Simulation summary

At the r²SCAN+rVV10 level, Al2EuSe4 (Cccm) (temp. 300 K) shows a median speed (heat carriers along the best direction) of 1.5 km/s and a median lifetime (heat carriers along the best direction) of 8.0 ps.
At the DFT-r2SCAN level, PtBaTeO6 (P312) (temp. 600 K) shows a median speed (heat carriers along the worst direction) of 1.6 km/s and a median lifetime (heat carriers along the worst direction) of 8.7 ps.
At the r²SCAN+rVV10 level, ThHTeI (R3m) (temp. 300 K) shows a median speed (heat carriers along the best direction) of 1.7 km/s and a median lifetime (heat carriers along the best direction) of 24 ps.
According to DFT-r2SCAN, Bi2NdO4Cl (P4/mmm) (temp. 600 K) has a median speed (heat carriers along the worst direction) of 1.1 km/s and a median lifetime (heat carriers along the worst direction) of 9.8 ps.
According to r²SCAN+rVV10, Sr2AlGeP (P21/m) (at 300 K) has a median speed (heat carriers along the worst direction) of 1.4 km/s and a median lifetime (heat carriers along the worst direction) of 15 ps.
At the DFT-r2SCAN level, Nb3KO8 (Cmcm) (temp. 300 K) shows a median speed (heat carriers along the worst direction) of 2.1 km/s and a median lifetime (heat carriers along the worst direction) of 27 ps.
At the DFT-r2SCAN level, KZnP (P63/mmc) (at 600 K) shows a median speed (heat carriers along the worst direction) of 1.4 km/s and a median lifetime (heat carriers along the worst direction) of 4.0 ps.
At the r²SCAN+rVV10 level, ScP2S6 (R3) (temp. 600 K) shows a median speed (heat carriers along the best direction) of 1.9 km/s and a median lifetime (heat carriers along the best direction) of 5.5 ps.
According to DFT-r2SCAN, brannerite-type V2CdO6 (temp. 600 K) has a median speed (heat carriers along the best direction) of 2.6 km/s and a median lifetime (heat carriers along the best direction) of 0.52 ps.
According to r²SCAN+rVV10, Mn3PS8 (R-3m) (temp. 600 K) has a median speed (heat carriers along the best direction) of 3.1 km/s and a median lifetime (heat carriers along the best direction) of 8.2 ps.
At the DFT-r2SCAN level, Ga5P3Se3 (Pmm2) (at 600 K) shows a median speed (heat carriers along the worst direction) of 1.7 km/s and a median lifetime (heat carriers along the worst direction) of 29 ps.
At the DFT-r2SCAN level, BaCuO2 (Cmcm) (at 600 K) shows a median speed (heat carriers along the best direction) of 3.0 km/s and a median lifetime (heat carriers along the best direction) of 0.66 ps.